First-principles data

With MACE-MPA-0 (machine-learned potential), we obtain for Pb$_3$HfTi$_2$O$_9$ (Pm) an average volume per atom of 14.4 Å^3/atom.
With HSE06@PBE, we obtain for Ca$_2$ZrSnS$_6$ (P2$_1$/c) ((001) plane strained biaxially by -0.8%) a calculated direct gap E$_g$,dir of 1.675 eV.
As measured, unstrained S (Fddd) has a band gap of 2.5 eV. Calculations on S (P2$_1$/c) ((010) plane strained biaxially by +2%) with DFT (LDA) yield a calculated VBM–CBM gap of 2.19 eV.
With DFT-PBEsol, we obtain for CrCo$_4$Al$_3$ (P4/mmm) an average volume per atom of 11.2 Å^3/atom.
With SevenNet-0 (machine-learned potential), we obtain for L12 Fe$_3$Ga (Pm$\bar{3}$m) a shear modulus (VRH average) of 58.90 GPa, a Young's modulus (Voigt–Reuss–Hill average) of 159.5 GPa, a C11 of 222.7 GPa, a C12 of 161.9 GPa, a C44 of 91.54 GPa and a Poisson's ratio ν$_H$ in the Hill approximation of 0.354.
Calculations on Nb$_2$V$_3$Mo$_2$ (R$\bar{3}$m) with DFT-PBEsol yield a near-Fermi-level density of states (DOS, window half-width ≈ 0.2 eV) of 1.148 states/eV per atom, a shear modulus (VRH average) of 51.91 GPa, a Young's modulus (Voigt–Reuss–Hill average) of 144.1 GPa, a C11 of 280.5 GPa, a C12 of 174.4 GPa and a C13 of 181.6 GPa.
With DFT-HSE06, we obtain for PdCuSn$_4$ (P4/mmm) an average volume per atom of 22.5 Å^3/atom.
Calculations on GdCu$_2$ (Imma) ((001) plane strained biaxially by +1.5%) with DFT-PBEsol yield an average volume per atom of 17.6 Å^3/atom.
With DFT-PBEsol, we obtain for VHfTaO6 (P42nm) a near-Fermi-level density of states (DOS, window half-width ≈ 0.4 eV) of 0.374 states/eV per atom, a spin polarization near the Fermi level of 99.81 % and a largest atomic spin magnetic moment of 1.734 Bohr magnetons.
With DFT-PBEsol, we obtain for MnCo$_4$Al$_5$ (P4/mmm) (-0.75% strain applied along the [100] axis) a near-Fermi-level density of states (DOS, window half-width ≈ 0.2 eV) of 0.468 states/eV per atom, a spin polarization near the Fermi level of -14.29 %, a largest atomic spin magnetic moment of 1.926 Bohr magnetons, a strain-induced change in total energy of 0.552 meV atom⁻¹ and a uniaxial stress (+ tensile, − compressive) of -1.841 GPa.
With DFT-PBEsol, we obtain for TiWO$_5$ (Pmc2$_1$) a calculated VBM–CBM gap of 0.83 eV.
With PBEsol+DMFT, we obtain for Mn$_2$Co$_2$Al$_7$ (C2/m) ((001) plane strained biaxially by -1%) a largest screened d-shell local moment in the paramagnetic phase of 1.523 Bohr magnetons, a largest instantaneous d-shell magnetic moment of 2.362 Bohr magnetons and a quasiparticle mass enhancement factor m*/m$_b$ of 2.710.
Calculations on HfRh$_5$Ni$_2$ (I4/mmm) with DFT-PBEsol yield a formation energy of -0.31 eV/atom.
Calculations on C$_2$N$_2$S$_3$ (Pnma) (at p = 8 GPa) with HSE06+D3 yield a calculated direct gap E$_g$,dir of 3.400 eV.
With DFT-PBEsol, we obtain for V5Co (Cmmm) (-0.75% biaxial strain in the (001) plane) an average volume per atom of 12.2 Å^3/atom.
With OFR2, we obtain for PtCd$_3$ (I4/mmm) a formation energy of -0.22 eV/atom.